DFT results

* Ho2FeC4 in Ibam, (011) surface, ending in C over HoC: r2SCAN E_vac − E_F 3.18 eV
* HfZrN (10-10) surface in P3m1, half a plane of Zr termination above N: r2SCAN E_vac − E_F 3.74 eV
* SrMgAu in Pnma, (100) surface, ending in Sr over Mg: r2SCAN E_vac − E_F 2.59 eV
* Sr4Ca3Mg (101) surface in P4/mmm, half a plane of Mg termination above Sr: r2SCAN E_vac − E_F 2.76 eV
* Sr4ZnIn3 (100) surface in P4/mmm, ZnIn3 termination above 4 Sr: r2SCAN E_vac − E_F 3.99 eV
* ScVPt2Sn2 (011) surface in Pmn2_1, Sc termination above Pt: r2SCAN E_vac − E_F 3.55 eV
* CaCu5 (10-10) surface in P6/mmm, CaCu termination above Cu: r2SCAN E_vac − E_F 3.16 eV
* YAgSi (0001) surface in P-62m, Ag3Si2 termination above Y3Si: r2SCAN E_vac − E_F 4.80 eV
* antiperovskite Mn3PdN (100) surface, Mn2N termination above MnPd: r2SCAN E_vac − E_F 3.65 eV
* HfFeSi2 (001) surface in Immm, Hf termination above 2 Si: r2SCAN E_vac − E_F 4.16 eV
* L12 TiCo3 in Pm-3m, (100) surface, ending in TiCo over 2 Co: r2SCAN E_vac − E_F 4.23 eV
* ErPt2Si2 (112) surface in P4/nmm, PtSi termination above Er2Pt2Si2: r2SCAN E_vac − E_F 4.32 eV
* Pd3Te2 (001) surface in Cmcm, half a plane of PdTe termination above Pd: r2SCAN E_vac − E_F 4.80 eV
* HgIn4Te2Se (10-1) surface in P2/m, half a plane of In termination above HgTe: r2SCAN+rVV10 E_vac − E_F 4.30 eV
* Ti2Ag (001) surface in I4/mmm, Ag termination above Ti: r2SCAN E_vac − E_F 3.72 eV
* YCo2Al10 (111) surface in Cmcm, Al termination above Al, Al and Al: r2SCAN E_vac − E_F 4.34 eV